Simulation summary

At the DFT (r2SCAN) level, beryllium-doped HfO₂, antipolar orthorhombic phase (Pbca), 3.12% of cation sites doped, 1.56% of oxygen sites vacant as compensation (clamped to the polar phase's (001) plane at 0% biaxial strain, in its own lowest orientation, one quasi-random Hf31BeO63 cell) (remark: not checked against measurements) shows a min(apc, bpc, cpc) of 5.014 Å, a middle pseudocubic lattice parameter of 5.045 Å and a length of the longest pseudocubic cell edge of 5.248 Å.